Computed values

Compound & Space group & Method & Result \\
\hline
ThBrF3 & Pnma & r2SCAN & electron m* (∥ b) 3.3 m0; m$_{e}$*[100] 6.4 m0; electron effective mass along c 17 m0 \\
Rb2S5 & P212121 & r2SCAN+rVV10 & electron effective mass along c 1.1 m0; m$_{e}$*[100] 2.5 m0; electron m* (∥ b) 3.3 m0 \\